r²SCAN run on RuAl2 in Fddd finished: Bader volume averaged over Ru sites = 28.3 Å^3, Bader volume averaged over Al sites = 6.4 Å^3
r2SCAN+rVV10 run on Nd₃S₂Cl₅ in P2₁/c finished: Bader volume averaged over Nd sites = 18.4 Å^3, Bader volume averaged over S sites = 27.4 Å^3, Bader volume averaged over Cl sites = 28.0 Å^3
r2SCAN+rVV10 run on C14H14ClN3O2 in P21 finished: Bader volume averaged over C sites = 9.5 Å^3, Bader volume averaged over H sites = 6.2 Å^3, Bader volume averaged over O sites = 16.1 Å^3, Bader volume averaged over N sites = 12.9 Å^3, Bader volume averaged over Cl sites = 30.9 Å^3
r2SCAN+U+rVV10 run on Fe₄(C₂O₄)(PO₄)₂·2H₂O in P2₁/c finished: Bader volume averaged over Fe sites = 10.1 Å^3, Bader volume averaged over H sites = 1.7 Å^3, Bader volume averaged over C sites = 4.2 Å^3, Bader volume averaged over P sites = 2.8 Å^3, Bader volume averaged over O sites = 14.7 Å^3
r2SCAN+rVV10 run on CsCeBeSe₄ in P2₁/m finished: Bader volume averaged over Cs sites = 38.1 Å^3, Bader volume averaged over Ce sites = 19.1 Å^3, Bader volume averaged over Be sites = 2.4 Å^3, Bader volume averaged over Se sites = 33.5 Å^3
r²SCAN run on L21 YCu₂In finished: Bader volume averaged over Y sites = 14.9 Å^3, Bader volume averaged over Cu sites = 17.6 Å^3, Bader volume averaged over In sites = 21.7 Å^3
r²SCAN run on V₃WCr₄ in P4/mmm finished: Bader volume averaged over V sites = 11.3 Å^3, Bader volume averaged over W sites = 16.8 Å^3, Bader volume averaged over Cr sites = 13.1 Å^3
r²SCAN run on Ti₂Pd₈Sb in C2/m finished: Bader volume averaged over Ti sites = 9.5 Å^3, Bader volume averaged over Pd sites = 16.8 Å^3, Bader volume averaged over Sb sites = 17.9 Å^3
r²SCAN run on MnFeAl2 in I4/mmm finished: Bader volume averaged over Mn sites = 14.7 Å^3, Bader volume averaged over Fe sites = 16.6 Å^3, Bader volume averaged over Al sites = 11.1 Å^3
r²SCAN run on NH4BePO4 in Pna21 finished: Bader volume averaged over N sites = 15.4 Å^3, Bader volume averaged over H sites = 2.4 Å^3, Bader volume averaged over Be sites = 1.4 Å^3, Bader volume averaged over P sites = 2.7 Å^3, Bader volume averaged over O sites = 15.5 Å^3
r²SCAN run on Li2PbUO6 in R3 finished: Bader volume averaged over Li sites = 3.2 Å^3, Bader volume averaged over Pb sites = 13.8 Å^3, Bader volume averaged over U sites = 14.2 Å^3, Bader volume averaged over O sites = 14.5 Å^3
r²SCAN run on Eu₅Ru₂O₁₂ in C2/m finished: Bader volume averaged over Eu sites = 15.4 Å^3, Bader volume averaged over Ru sites = 10.1 Å^3, Bader volume averaged over O sites = 13.8 Å^3
r²SCAN run on Na2Pr4O2Cl9 in P21/m finished: Bader volume averaged over Na sites = 9.9 Å^3, Bader volume averaged over Pr sites = 19.7 Å^3, Bader volume averaged over O sites = 13.0 Å^3, Bader volume averaged over Cl sites = 31.6 Å^3
r2SCAN+rVV10 run on Sr4Rh2CuZn in P-6m2 finished: Bader volume averaged over Sr sites = 35.2 Å^3, Bader volume averaged over Rh sites = 33.1 Å^3, Bader volume averaged over Cu sites = 21.7 Å^3, Bader volume averaged over Zn sites = 21.8 Å^3
r²SCAN run on Zr₅Ir₂In₄ in Pbam finished: Bader volume averaged over Zr sites = 16.0 Å^3, Bader volume averaged over Ir sites = 25.0 Å^3, Bader volume averaged over In sites = 24.5 Å^3
r2SCAN+rVV10 run on Tl₂ZrTe₃ in P2₁/m finished: Bader volume averaged over Tl sites = 31.4 Å^3, Bader volume averaged over Zr sites = 15.7 Å^3, Bader volume averaged over Te sites = 40.0 Å^3
r²SCAN run on Ir₂Zn₂Ga in P4/mbm finished: Bader volume averaged over Ir sites = 19.7 Å^3, Bader volume averaged over Zn sites = 12.0 Å^3, Bader volume averaged over Ga sites = 12.9 Å^3
r²SCAN run on Sc₆Ge₂P₃Se in C2/m finished: Bader volume averaged over Sc sites = 11.0 Å^3, Bader volume averaged over Ge sites = 29.8 Å^3, Bader volume averaged over P sites = 27.6 Å^3, Bader volume averaged over Se sites = 28.5 Å^3
r²SCAN run on TiCoRuGa in F-43m finished: Bader volume averaged over Ti sites = 8.9 Å^3, Bader volume averaged over Co sites = 13.2 Å^3, Bader volume averaged over Ru sites = 17.7 Å^3, Bader volume averaged over Ga sites = 12.0 Å^3
r2SCAN+rVV10 run on Pb₃In₂Cl₈ in C2/m finished: Bader volume averaged over Pb sites = 24.2 Å^3, Bader volume averaged over In sites = 32.0 Å^3, Bader volume averaged over Cl sites = 35.1 Å^3
r²SCAN run on CaAgIn3 in P21/m finished: Bader volume averaged over Ca sites = 16.0 Å^3, Bader volume averaged over Ag sites = 23.5 Å^3, Bader volume averaged over In sites = 28.3 Å^3
r2SCAN+rVV10 run on Tl3Ce2YS6 in C2/m finished: Bader volume averaged over Tl sites = 30.5 Å^3, Bader volume averaged over Ce sites = 20.4 Å^3, Bader volume averaged over Y sites = 14.7 Å^3, Bader volume averaged over S sites = 30.2 Å^3
r²SCAN run on Ir₂SnP in P2₁/c finished: Bader volume averaged over Ir sites = 18.6 Å^3, Bader volume averaged over Sn sites = 17.5 Å^3, Bader volume averaged over P sites = 12.9 Å^3
r²SCAN run on LaNb₆Sn₆ in Immm finished: Bader volume averaged over La sites = 22.0 Å^3, Bader volume averaged over Nb sites = 17.9 Å^3, Bader volume averaged over Sn sites = 25.5 Å^3
r²SCAN run on MgTi₂NiIr₂Al₂ in P-4m2 finished: Bader volume averaged over Mg sites = 5.1 Å^3, Bader volume averaged over Ti sites = 9.8 Å^3, Bader volume averaged over Ni sites = 14.2 Å^3, Bader volume averaged over Ir sites = 30.7 Å^3, Bader volume averaged over Al sites = 7.1 Å^3
r²SCAN run on ThMgSn in I4/mmm finished: Bader volume averaged over Th sites = 28.9 Å^3, Bader volume averaged over Mg sites = 10.4 Å^3, Bader volume averaged over Sn sites = 42.3 Å^3
r2SCAN+rVV10 run on BaCaMgAs₂ in Cmc2₁ finished: Bader volume averaged over Ba sites = 29.6 Å^3, Bader volume averaged over Ca sites = 14.5 Å^3, Bader volume averaged over Mg sites = 7.2 Å^3, Bader volume averaged over As sites = 44.2 Å^3
r²SCAN run on HfTiCu₂ in Pmmn finished: Bader volume averaged over Hf sites = 15.1 Å^3, Bader volume averaged over Ti sites = 11.8 Å^3, Bader volume averaged over Cu sites = 17.6 Å^3
r2SCAN+U run on K2PuI4Cl2 in C2/m finished: Bader volume averaged over K sites = 25.6 Å^3, Bader volume averaged over Pu sites = 19.8 Å^3, Bader volume averaged over I sites = 54.0 Å^3, Bader volume averaged over Cl sites = 36.6 Å^3
r2SCAN+rVV10 run on Rb₄Y₃UTe₈ in R-3m finished: Bader volume averaged over Rb sites = 29.7 Å^3, Bader volume averaged over Y sites = 16.8 Å^3, Bader volume averaged over U sites = 24.4 Å^3, Bader volume averaged over Te sites = 50.6 Å^3
r2SCAN+rVV10 run on C4H3BF2LiNO4 in Pnma finished: Bader volume averaged over F sites = 16.0 Å^3
r²SCAN run on Ag₂SeO₄ in Fddd finished: Bader volume averaged over Ag sites = 19.0 Å^3, Bader volume averaged over Se sites = 8.3 Å^3, Bader volume averaged over O sites = 14.2 Å^3